transition-state theory on ωB97M-V//r2SCAN+rVV10 predicts that the reaction C5H9O2* + H* → tBuCOOH at a full inhibitor layer of pivalic acid (bound by tBuCOOH + OH* → C5H9O2* + H2O; 2.8 per nm²) on amorphous SiO2 with 4.1×10¹⁴ OH/cm² (1.45 nm² cell) (remark: r2SCAN+rVV10 missed its lab check on layers' densities and losses; one patch of a glass that a learned potential made; the slab has a lower form; with estimated vibrations) has an Arrhenius desorption energy E_des of the gaseous product, T = 250 °C of 0.76 eV and a log10 of the first-order rate constant for desorption of the gaseous product in s⁻¹ at 250 °C of 9.6.